crystal & functional & remark & migration energy of the Si–vacancy pair on Cu sites along [1$\bar{1}$0] [eV] & migration energy of the Si–vacancy pair on Cu sites along [33$\bar{2}$] [eV] & Si interstitial(cy) migration barrier along [1$\bar{1}$0] [eV] & Si interstitial(cy) migration barrier along [33$\bar{2}$] [eV] \\
\hline
diffusion of Si along the Σ11 (113)[1$\bar{1}$0] symmetric tilt GB in fcc Cu & r2SCAN meta-GGA & this method missed its lab check & 0.43 & 0.83 & 0.96 & 1.24 \\